Computed values

[PBEsol] an SnS-type monolayer of Si2SeTe (Si and Se above, Si and Te below), in a form with the polar displacement along the diagonal, on its own relaxed lattice (remark: not checked against measurements; the gap closes away from the polar form, so it's sensitive to the k-mesh; the gap closes, so it's sensitive to the k-mesh): energy referenced to the polar state = 16.85 meV per 4-atom cell
[r2SCAN] one monolayer of Si2SSe in the SnS structure type, oriented with Si,S above and Si,Se below, paraelectric phase, on the ferroelectric lattice (remark: not checked against measurements; the gap closes away from the polar form, so it's sensitive to the k-mesh; the gap closes, so it's sensitive to the k-mesh): energy referenced to the polar state = 1421.60 meV per 4-atom cell
[r2SCAN] SnGeSeTe monolayer of the SnS structure type whose top side carries Ge and Se and whose bottom side carries Sn and Te, zero polar displacement, variable-cell relaxed (remark: not checked against measurements; the gap closes away from the polar form, so it's sensitive to the k-mesh): energy referenced to the polar state = 258.16 meV per 4-atom cell
[PBEsol] PbSnSeTe monolayer of the SnS structure type whose top side carries Sn and Se and whose bottom side carries Pb and Te, paraelectric phase, on the ferroelectric lattice (remark: not checked against measurements): energy referenced to the polar state = 43.80 meV per 4-atom cell
[r2SCAN] two-dimensional GeS monolayer with the SnS-type lattice, at +2% strain along the zigzag axis with the other axis held, in a form that is relaxed from a start with the two planes slid opposite ways, and the metals close together between the chalcogens, on the polar form's lattice (remark: not checked against measurements): energy referenced to the polar state = 43.21 meV per 4-atom cell
[PBEsol] Janus monolayer PbGeTe2 of SnS type with Ge–Te in the top sublayer and Pb–Te in the bottom sublayer, in a form that is relaxed from a start with the two planes slid opposite ways, and the metals close together between the chalcogens, on the polar form's lattice (remark: not checked against measurements): energy referenced to the polar state = 217.64 meV per 4-atom cell
[PBEsol] an SnS-type monolayer of SnSiSSe (Si and S above, Sn and Se below), in a form with the polar displacement along the diagonal, on its own relaxed lattice (remark: not checked against measurements; the gap closes away from the polar form, so it's sensitive to the k-mesh): energy referenced to the polar state = 74.89 meV per 4-atom cell
[PBEsol] Janus monolayer SnSiSe2 of SnS type with Si–Se in the top sublayer and Sn–Se in the bottom sublayer, in a form that is relaxed from a start with the two planes slid opposite ways, and the metals close together between the chalcogens, on the polar form's lattice (remark: not checked against measurements; the gap closes away from the polar form, so it's sensitive to the k-mesh): energy referenced to the polar state = -261.42 meV per 4-atom cell
[r2SCAN+rVV10] one monolayer of Si2STe in the SnS structure type, oriented with Si,S above and Si,Te below, in a form that is relaxed from a start with the two planes slid opposite ways, and the metals close together between the chalcogens, on the polar form's lattice (remark: not checked against measurements; the gap closes away from the polar form, so it's sensitive to the k-mesh): energy referenced to the polar state = -715.93 meV per 4-atom cell